rhombohedral ordered Cd0.5Hg0.5Te0.125S0.375Se0.5 (R3m) by GGA-PBEsol → density 6.652 g/cm³, mean distance to the nearest neighbour 2.594 Å, lattice constant a 8.595 Å, lattice constant c 20.98 Å, mean distance from S to its 4 nearest neighbours 2.563 Å, mean distance from Te to its 4 nearest neighbours 2.761 Å
CsRb6Na5O12 (Pmm2) by GGA-PBEsol → mean electron effective mass 1.99 electron masses